| Crystal | Space group | Case | measured | Method | Result |
|---|---|---|---|---|---|
| LaYPt4Si4 | Cmmm | +1% uniaxial strain along [100], other dimensions held | - | PBEsol | density of states within about 0.2 eV of the Fermi energy 0.356 states/eV per atom; E(ε) − E(0) 0.860 meV atom⁻¹; longitudinal stress in uniaxial tension (+) or compression (−) 1.788 GPa |
| TaHf₂C₃ (tantalum hafnium carbide) | P3̄m1 | with the lattice vectors of TaNb₂C₃ | - | PBE | density of states within about 0.2 eV of the Fermi energy 0.213 states/eV per atom |
| CdI2-type FeBr₂ | P3̄m1 | -1% [112̄0] uniaxial strain | unstrained FeBr2 (P-3m1): ordered moment = 4.2 μB (for Fe, 4.2 K) | LDA | density of states within about 0.2 eV of the Fermi energy 1.001 states/eV per atom; average electron speed at the Fermi level 1.106 10⁵ m/s; near-EF spin polarization -100 %; largest atomic spin magnetic moment 3.433 Bohr magnetons; E(ε) − E(0) 0.468 meV atom⁻¹; longitudinal stress in uniaxial tension (+) or compression (−) -0.718 GPa |
| intermetallic FeCoNi₂ | Pmmm | ε_biax = -1% in the (001) plane | - | PBEsol | density of states within about 0.2 eV of the Fermi energy 0.862 states/eV per atom; average electron speed at the Fermi level 2.809 10⁵ m/s; near-EF spin polarization -64.42 %; largest atomic spin magnetic moment 2.598 Bohr magnetons; E(ε) − E(0) 3.507 meV atom⁻¹; average in-plane stress (tensile positive) -5.061 GPa |
| WTiO4 | Cmmm | at 2 GPa | - | PBEsol | density of states within about 0.2 eV of the Fermi energy 0.578 states/eV per atom |
| BaCo₂As₂ (barium cobalt arsenide) | I4/mmm | - | - | PBEsol | density of states within about 0.2 eV of the Fermi energy 0.940 states/eV per atom; largest atomic spin magnetic moment 0.046 Bohr magnetons; near-EF spin polarization 7.78 % |
| β-Zr | - | under an applied pressure of 1.5 GPa | - | PBEsol | density of states within about 0.2 eV of the Fermi energy 1.780 states/eV per atom; average electron speed at the Fermi level 4.057 10⁵ m/s |
| intermetallic MoAl₂ | I4/mmm | - | - | WC | density of states within about 0.2 eV of the Fermi energy 0.919 states/eV per atom; average electron speed at the Fermi level 3.051 10⁵ m/s |
| V₂AlC MAX phase | P6₃/mmc | ε_biax = -2% in the (0001) plane | - | SCAN | density of states within about 0.2 eV of the Fermi energy 0.498 states/eV per atom |
| Mo | Im3̄m | - | - | WC | density of states within about 0.2 eV of the Fermi energy 0.618 states/eV per atom; average electron speed at the Fermi level 8.000 10⁵ m/s |
| Ta₄VC₅ (tantalum vanadium carbide) | R3̄m | - | - | PBE | density of states within about 0.2 eV of the Fermi energy 0.384 states/eV per atom |
| PbSnCdSe₃ (lead tin cadmium selenide) | I4mm | - | - | PBEsol | density of states within about 0.2 eV of the Fermi energy 0.069 states/eV per atom |
| NaAg₄Sb₂ (sodium silver antimonide) | R3̄m | [11̄00] axis strained by +3%, remaining dimensions unchanged | - | PBEsol | density of states within about 0.2 eV of the Fermi energy 0.295 states/eV per atom; E(ε) − E(0) 5.799 meV atom⁻¹; longitudinal stress in uniaxial tension (+) or compression (−) 2.788 GPa |
| intermetallic RhCu | P6̄m2 | - | - | PBEsol | density of states within about 0.2 eV of the Fermi energy 1.296 states/eV per atom; average electron speed at the Fermi level 3.006 10⁵ m/s; near-EF spin polarization -22.29 %; largest atomic spin magnetic moment 0.400 Bohr magnetons |
| SrTiNi2Zn | Amm2 | +2% biaxial strain in the (001) plane | - | PBEsol | density of states within about 0.2 eV of the Fermi energy 0.900 states/eV per atom; E(ε) − E(0) 2.635 meV atom⁻¹; average in-plane stress (tensile positive) 1.220 GPa |
| intermetallic Ta₂W₂Mo | Fmm2 | - | - | PBEsol | density of states within about 0.2 eV of the Fermi energy 0.550 states/eV per atom |